First-principles data

| crystal | symmetry | system | method | result |
|---|---|---|---|---|
| tetragonal Ba2CuFeO3S | P4/nmm, No. 129 | -3.6% biaxial strain in the (100) plane | PBEsol | reflectance at 589 nm 24.07 %; n at 589 nm 2.894; imaginary refractive index (589 nm) 0.287; n at 193 nm 2.099; imaginary refractive index (193 nm) 1.105 |
| Ti2AlC MAX phase | - | -3% uniaxial strain along [1-100] | HSE06 | average DOS within approximately ±0.2 eV of the Fermi level 0.243 states/eV per atom; energy difference ΔE with respect to the unstrained lattice 13.44 meV per atom; uniaxial stress (tension positive) -10.34 GPa |
| rhombohedral CuInSn2O6 | R3, No. 146 | - | r2SCAN | average volume per atom 12.4 Å^3/atom |
| tetragonal Ni5CuGa4 | P4/mmm, No. 123 | -1.6% biaxial strain in the (001) plane | r2SCAN | average DOS within approximately ±0.2 eV of the Fermi level 0.453 states/eV per atom; mean in-plane normal stress in the tension-positive convention -1.422 GPa |